Task: estimate the r2SCAN result for a (102)-oriented surface of ordered Ta$_{0.125}$Nb$_{0.875}$Mn$_2$Sn [Pmm2].
Answer: surface energy σ 1.34 J/m^2

Task: estimate the r2SCAN result for a (11-23)-oriented surface of 4H-germanium [P6$_3$/mmc].
Answer: surface energy σ 1.18 J/m^2
In the lab, Ge (Fd-3m) shows a surface energy of 1.06 J/m² ({111} implied).

Task: estimate the r²SCAN+rVV10 result for a (001)-oriented surface of Ag$_2$HgGeTe$_4$ [I-4] (remark: may be polar).
Answer: surface energy σ 0.40 J/m^2

Q: What does r2SCAN give for a (20-1)-oriented surface of Mo$_4$As$_3$ (molybdenum arsenide) [C2/m] (remark: perhaps lowered by a distortion)?
A: The surface energy σ is 1.28 J/m^2.

Task: estimate the r2SCAN result for a (103)-oriented surface of MnTh$_2$N$_4$ (manganese thorium nitride) [I4/mmm].
Answer: surface energy σ 1.72 J/m^2

Q: What does r2SCAN give for a (001)-oriented surface of KAlSi (potassium aluminum silicide) [P4/nmm]?
A: The surface energy σ is 0.10 J/m^2.

Task: estimate the r2SCAN result for a (111)-oriented surface of Nb$_{10}$V$_{14}$InSn$_7$H$_2$ [Cmmm].
Answer: surface energy σ 1.88 J/m^2

Task: estimate the r2SCAN result for the (110) surface of WFe5B2 [I4/mcm].
Answer: surface energy σ 2.21 J/m^2

Task: estimate the r2SCAN result for a (10-10)-oriented surface of magnesium polonide (MgPo) [P6$_3$mc].
Answer: surface energy σ 0.27 J/m^2

Task: estimate the r2SCAN result for a (100)-oriented surface of ZrRuSe (zirconium ruthenium selenide) [F-43m].
Answer: surface energy σ 1.56 J/m^2

Q: What does r2SCAN give for the (011) surface of MnCoSi2 [P21]?
A: The surface energy σ is 1.90 J/m^2.

Task: estimate the r²SCAN+rVV10 result for a (210)-oriented surface of MgPdTe (magnesium palladium telluride) [F-43m].
Answer: surface energy σ 0.88 J/m^2

Q: What does r2SCAN give for a (210)-oriented surface of TaRuAs (tantalum ruthenium arsenide) [Pnma]?
A: The surface energy σ is 1.64 J/m^2.

Task: estimate the r2SCAN result for a (110)-oriented surface of LiSiBO$_4$ [Pc].
Answer: surface energy σ 1.02 J/m^2

Q: What does r2SCAN give for a (110)-oriented surface of CuAlW$_2$N$_4$ (copper aluminum tungsten nitride) [Pnnm] (remark: may be polar)?
A: The surface energy σ is 2.12 J/m^2.

Task: estimate the r²SCAN+rVV10 result for a (010)-oriented surface of ordered Ba$_{0.5}$Ca$_{0.5}$AuAs [Pnnm] (remark: perhaps lowered by a distortion).
Answer: surface energy σ 0.78 J/m^2